{"compound": "(001) B31 MnP surface", "system": "5.8 Å thick film", "method": "DFT-PBE", "surface formation energy [J/m^2]": 2.0}
{"compound": "BaI₂Na₄S₂", "space_group": "P4/mmm, No. 123", "system": "Te atom occupying an I lattice site (4-fold site), doped with 25% tellurium", "method": "SCAN", "net spin magnetization integrated over the cell [μB]": 0.999, "largest on-site spin moment [μB]": 0.254}
{"compound": "CdZn2Se3", "space_group": "P63mc", "system": "(10-10) surface, 3.5 Å film", "method": "DFT-PBEsol", "⟨d_NN⟩ [Å]": 2.403, "film thickness (nucleus to nucleus) [Å]": 2.034, "separation of the closest pair of atoms [Å]": 2.364}
{"compound": "Ag₃Au", "space_group": "P6₃/mmc, No. 194", "method": "PET-OMAD-S (machine-learned potential)", "V/N [Å3/atom]": 17}